First-principles data

Q: What does r2SCAN+rVV10//rev-vdW-DF2 give for the reaction MoH2Cp2* → MoHCp2* + H* on Mo(110) precovered with 1.1 (Cp) per nm² (1.75 nm² cell) (remark: the same calculation in rev-vdW-DF2 missed its lab check on clean surfaces' barriers; the barrier may be far too high, as the path may not begin at the reactant's lowest pose; only an estimate, as no saddle converged; the clean surface's value is doubtful)?
A: The energy of the transition state less that on the clean surface, both relative to the gas is 0.30 eV.

Q: What does RPBE//rev-vdW-DF2 give for the reaction Ru(PhEt)(chd)* → Ru(cyclo[C(CHCH3)CHCHCHCHCH])(chd)* + H* on Ru(0001) precovered with 3.8 NH per nm² (1.59 nm² cell, PhEt: ethylbenzene, chd: 1,3-cyclohexadiene)?
A: The energy of the transition state less that on the clean surface, both relative to the gas is 0.90 eV.